First-principles data

r²SCAN+rVV10 run on hydroxylated monoclinic HfO2(-111), with 2.3 terminal OH and 2.3 bridging OH per nm², N atom (bonded to H and 2 C, and to Hf of the surface; donating an H bond to O) of intact adsorbed HNEtMe, coverage 0.76 per nm² finished: internuclear distance of the nitrogen-hydrogen bond = 1.03 Å, minimum bond distance r_min(N–C) = 1.47 Å, d_max(N–C) = 1.48 Å, length of the N-Hf bond to the substrate = 2.44 Å, H-bond distance between its own H and the accepting O atom = 1.86 Å, z − z(top heavy atom of the adsorbate-free surface) = 0.6 Å
r²SCAN+rVV10 run on bare β-Si3N4(0001), N atom (in C5H16NSi2; bonded to H and 2 Si, and to Si of the surface; donating an H bond to N) of reacted SiMe3(NHSiMe3) (split into C5H16NSi2 (on N and Si) and CH3 (on Si)), coverage 0.67 per nm² (remark: the surface is metastable, as it has a lower form; other products may be lower) finished: internuclear distance of the nitrogen-hydrogen bond = 1.08 Å, minimum bond distance r_min(N–Si) = 1.80 Å, d_max(N–Si) = 1.87 Å, length of the N-Si bond to the substrate = 1.86 Å, H-bond distance between its own H and the accepting N atom = 1.71 Å, z − z(top heavy atom of the adsorbate-free surface) = 1.1 Å
r²SCAN+rVV10 run on TiN(111) slab capped by a complete O plane in place of the next N plane, with one O–H bond per three capping O atoms, N atom (in C8H27HfN4; bonded to H, 2 C and Hf; donating an H bond to O; one of 3 alike) of reacted Hf(NMe2)4 (turned into C8H27HfN4 (with H3 from the slab, on O)), at a coverage of 0.62/nm² (remark: an idealized termination; other products may be lower) finished: internuclear distance of the nitrogen-hydrogen bond = 1.10 Å, internuclear distance of the nitrogen-carbon bond = 1.48 Å, internuclear distance of the nitrogen-hafnium bond = 2.19 Å, H-bond distance between its own H and the accepting O atom = 1.40 Å, z − z(top heavy atom of the adsorbate-free surface) = 2.3 Å
r²SCAN+rVV10 run on non-crystalline SiO2 carrying 4.1 fluorine atoms per nm² of surface, N atom (bonded to H, C and N) of intact adsorbed 1,2,4-triazole, at a coverage of 0.69/nm² (remark: one small patch, and a learned potential made the glass; the surface is metastable, as it has a lower form) finished: internuclear distance of the nitrogen-hydrogen bond = 1.01 Å, internuclear distance of the nitrogen-carbon bond = 1.33 Å, N-N bond distance = 1.35 Å, z − z(top heavy atom of the adsorbate-free surface) = 1.4 Å
r²SCAN+rVV10 run on hydroxylated anatase TiO2 (001) facet with 4.7 singly coordinated OH groups per nm², N atom (bonded to H and 2 C) of intact adsorbed imidazole, at a coverage of 0.78/nm² (remark: the real surface's full reconstruction is left out) finished: internuclear distance of the nitrogen-hydrogen bond = 1.01 Å, minimum bond distance r_min(N–C) = 1.34 Å, d_max(N–C) = 1.38 Å, z − z(top heavy atom of the adsorbate-free surface) = 2.3 Å